{"compound": "Hf2Ti2BiSb", "space_group": "I4mm", "method": "WC", "near-Fermi-level density of states (DOS, window half-width ≈ 0.2 eV) [states/eV per atom]": 0.636}
{"compound": "Ti6Ga2C", "space_group": "P4/mmm", "method": "BEEF-vdW", "near-Fermi-level density of states (DOS, window half-width ≈ 0.2 eV) [states/eV per atom]": 1.065}
{"compound": "HfZr2PtAu2Al3", "space_group": "Amm2", "system": "-4.5% biaxial strain in the (001) plane", "method": "PBEsol", "near-Fermi-level density of states (DOS, window half-width ≈ 0.2 eV) [states/eV per atom]": 0.368, "E(ε) − E(0) [meV/atom]": 62.05, "average of the two in-plane principal stresses (tension taken as positive) [GPa]": -12.65}
{"compound": "NbMnAs", "space_group": "P-62m", "method": "v2-sregTM", "remark": "not the ground state", "near-Fermi-level density of states (DOS, window half-width ≈ 0.2 eV) [states/eV per atom]": 0.504, "spin polarization around the Fermi energy [%]": 5.53, "highest spin magnetic moment among all atomic sites [Bohr magnetons]": 1.437}